First-principles data

Task: estimate the HSE06 result for Ti6GaN (R-3).
Answer: calculated energy gap 0.00 eV

Q: What does LDA give for VTe4 (P4/nbm)?
A: The calculated energy gap is 0.00 eV.

Q: What does HSEsol give for SrGaN (100) (P4/nmm) (9.4 Å film)?
A: The calculated energy gap is 0.00 eV.

Task: estimate the HSE06 result for BaHAt (100) (P4/nmm) (11.8 Å film).
Answer: calculated energy gap 3.63 eV